First-principles data

| Crystal | Case | Theory | Remark | ETS − E(separated reactants) [eV] |
|---|---|---|---|---|
| clean TiN(100) surface | reaction [C4H7O]* + HfCl4 → Cl* + [C4H7O]HfCl3* at a full inhibitor layer of butanal (bound by butanal → C4H7O* + ½ H2; 5.6 per nm²), less one molecule per cell,, 1.78 nm² cell | optB88-vdW//r2SCAN+rVV10 | not checked against measurements; from a constrained structure, not a true saddle; the top may be a constrained point on the way into the layer | -0.39 |